First-principles data

| compound | space group | case | method | remark | result |
|---|---|---|---|---|---|
| Mg₂SnGeO₆ | C2/m | - | r2SCAN meta-GGA | - | CBM effective mass 0.29 m₀ |
| YPd₄CuGa₂ | P4/mmm | - | PET-OMAD-S (machine-learned potential) | - | lowest zone-center optical phonon frequency (negative if imaginary) 61.70 cm^-1 |
| YSH | P6₃/mmc | keeping the YSeH lattice | r2SCAN meta-GGA | - | average nearest-neighbor distance ⟨dNN⟩ 2.467 Å; average nearest-neighbor distance at the 12-coordinate S site 2.961 Å |
| FeCoS₂ | P4̄m2 | - | rev-vdW-DF2 | - | volume per atom 15.6 Å³ per atom |
| Ge₂PtSe₃S₃ | Cm | - | r2SCAN+rVV10 | - | enthalpy of formation -0.37 eV/atom |
| Sc₂H₂IBr₃ | P3m1 | - | rVV10 | without LO-TO splitting | highest Γ-point phonon frequency 949 cm^-1 |
| nickel metasilicate (NiSiO₃) | R3̄ | - | rigid-ion Morse (force field) | without LO-TO splitting | highest Γ-point phonon frequency 925 cm^-1 |
| Ba₂CoGe | Cm | - | HSEsol | - | N(E) within ~0.4 eV of EF 0.416 states/eV per atom; spin polarization near the Fermi level 6.62 % |
| PbB₂Se₄ | I422 | - | HSE06 hybrid DFT | - | calculated energy band gap 2.59 eV |
| TaW₂MoP₄ | C2 | - | WC | doubtful: it includes the strain energy of another functional's geometry | enthalpy of formation -0.68 eV/atom |
| K₂GaCl₅ | I4mm | - | DD-RSH-CAM | - | calculated energy band gap 7.37 eV |
| Ga2AlAsSb2 | Imm2 | - | PET-OMat-S (machine-learned potential) | - | bulk modulus B0 50 GPa |
| TaCu₂ | Fmmm | - | r2SCAN meta-GGA | - | crystal density 12.46 g/cc; average nearest-neighbor distance ⟨dNN⟩ 2.565 Å; a-axis length 3.928 Å; unit-cell edge length b 3.936 Å; c 10.62 Å; average nearest-neighbor distance at the 12-coordinate Ta site 2.748 Å |
| NbPd₃ | P6₃/mmc | - | rMS-RPBEl | doubtful: it includes the strain energy of another functional's geometry | enthalpy of formation -0.46 eV/atom |
| Ag₅Cu₄ | I4/mmm | - | r2SCAN meta-GGA | - | lowest zone-center optical phonon frequency (negative if imaginary) 78.68 cm^-1 |
| LaGeN₂F | Cmcm | - | vdW-DF-C09 | - | enthalpy of formation -1.37 eV/atom |